Simulation summary

When one impact of a neutral 25 eV Ar atom on surface obtained by adding 10.2 Cl atoms per nm² to pristine Si(100) with tilted dimers in p(2×2) order (incident along the normal, aimed at a point 0.1 Å from the highest Si atom, on a line that passes 1.85 Å from Cl 1.0 Å above the top and 0.10 Å from Si at the top, slab at 0 K, depths below the host's highest atom, negative above it) is calculated with r2SCAN molecular dynamics (remark: one trajectory, not a mean), the gain in potential energy (at 53 fs) is 9.92 eV, the gain in potential energy (at 77.9 fs) is 16.11 eV, the gain in potential energy (at 101.9 fs) is 14.20 eV, the gain in potential energy (at 125.9 fs) is 14.71 eV, the gain in potential energy (at 167.9 fs) is 15.49 eV and the gain in potential energy (at 545.7 fs) is 8.00 eV.